SrLa2O4 (space group Fd-3m), (100) surface plane, another cut by DFT-r2SCAN (remark: may be polar) → surface energy γ 1.12 J m⁻²
CsK(OH)2 (space group I4/mcm) by r2SCAN+rVV10 → magnetic moment 0.00 μB per atom
Hf2Ti3Ga4 (space group Cmcm) by DFT-PBEsol → formation enthalpy -0.47 eV atom⁻¹
RuIn2 (space group P4/mmm) by DFT-r2SCAN → calculated bandgap energy 0.00 eV
L21 Co2MnAl by DFT-r2SCAN → relative increase in magnetic moments upon 1% volume expansion 0.68 %
GaCrF6 (space group R-3) by r2SCAN+U → modulus of elasticity in shear 48 GPa, Young modulus 105 GPa
CrFeAs (space group P-62m) by DFT-r2SCAN → mass density 6.97 g/cm³, formation energy with respect to competing phases 127 meV atom⁻¹, cohesive energy (E_coh) 3.82 eV atom⁻¹, DOS(EF) 0.70 per eV per atom
Cd2Ge2AsP3 (space group C2) by DFT-r2SCAN → calculated minimum vertical gap between the valence and conduction bands 0.95 eV